First-principles data

crystal  space group  theory  DOS within ~0.2 eV of E_F [states/eV per atom]  spin polarization near E_F [%]  max. atomic spin moment m_s [μB]
Ti₂VSSe₅  P3m1  DFT-LDA  0.409  25.20  1.050